oxygen vacancy (V_O) in the vicinity of the Al$_{2}$SiO$_{5}$/GaN(0001) interface, depth 3.3 Å in a-Al$_{2}$SiO$_{5}$ from interface 2 (N-face GaN (000$\bar{1}$) against Al$_{2}$SiO$_{5}$), site coordinated by 1 Al and 1 Si by HSE (remark: one site in one model; this method missed its lab check) → Fermi-contact term A$_{iso}$ for Si-29, atom of highest spin density, q = +1 -625.1 MHz
an N vacancy near the interface of SiO2 on Si3N4, 1.1 Å into the amorphous SiO2 from interface 1, at a site bonded to 3 Si by HSE (remark: one site in one model; the defect moves or rebonds away from this site; its rebonding leaves an atom further out short of a bond; this method missed its lab check) → Fermi-contact term A$_{iso}$ for Si-29, atom of highest spin density, q = 0 -833.7 MHz
Si in place of C close to the boundary between the SiO$_{2}$ film and the 4H-SiC(1$\bar{1}$00) substrate, in 4H-SiC, 0.7 Å from interface 1, site coordinated by 4 Si by HSE (remark: one site in one model; this method missed its lab check) → Fermi-contact term A$_{iso}$ for Si-29, atom of highest spin density, q = +3 -96.4 MHz